Q: What does r²SCAN give for CsZnRhF₆ (Imma)?
A: The computed band gap is 1.72 eV.

Task: estimate the r2SCAN+U+rVV10 result for MnF₂·2H₂O (C2/m).
Answer: computed band gap 3.90 eV

Task: estimate the r²SCAN result for Cu₆WSiS₈ (P6₃mc).
Answer: computed band gap 1.43 eV

Q: What does HSE06 give for CsAgSnCl₆ (P312)?
A: The computed band gap is 3.30 eV.

Q: What does HSE06 give for CoPdO₄ (P2₁/c)?
A: The computed band gap is 0.45 eV.

Q: What does HSE06 give for CsLiSnO₃ (P2₁/m)?
A: The computed band gap is 4.10 eV.

Task: estimate the r2SCAN+U+rVV10 result for Rb4FeSbCl12 (P4/mmm).
Answer: computed band gap 1.00 eV

Task: estimate the HSE06 result for Li₃Sm₂DyS₆ (C2/m) (remark: 4f levels left out).
Answer: computed band gap 2.74 eV

Task: estimate the HSE06 result for MgGe₂Br₆ (C2/m).
Answer: computed band gap 3.29 eV

Q: What does HSE06 give for Rb₃AcPu₂O₉ (P-3m1)?
A: The computed band gap is 2.51 eV.

Task: estimate the r²SCAN result for CaLaRh₂Al₄ (Amm2).
Answer: computed band gap 0.00 eV

Q: What does HSE06 give for TiTcCoGe (F-43m)?
A: The computed band gap is 0.89 eV.